Ga3Al5N8 (P1), P1 order with 58% unlike pairs by r²SCAN => E_form -1.31 eV per atom
TiSnPtTe6 (R3, no. 146) by r2SCAN+D3(BJ) => calculated energy band gap 0.00 eV
Ti5MoRu4 (P4/mmm) by PBEsol (remark: without LO-TO splitting) => highest Γ-point phonon frequency 368 1/cm
Al2Se3S2 (Cm, no. 8) by mBEEF => reciprocal of the direction-averaged inverse hole effective mass 0.461 m_0
TiAl2 (Pmmn, no. 59), ε_biax = +0.75% in the (001) plane by r²SCAN => longest Ti bond length in the first coordination shell 3.107 Å, (001) out-of-plane strain -0.401 %
C6H16B2Cl4N2 (P-1, no. 2), ε_biax = +4.5% in the (001) plane by rVV10 => strain energy 2.748 meV per atom, mean in-plane stress σ_∥ (positive = tensile) 0.847 GPa
Sr3Sc2O6 (I4/mmm, no. 139) by rigid-ion Morse (force field) => volume per atom 15.5 Å3/atom
NbCu3Al (Cmcm, no. 63), -0.75% axial strain in the [001] direction by PET-OMAD-S (machine-learned potential) => volume per atom 13.3 Å3/atom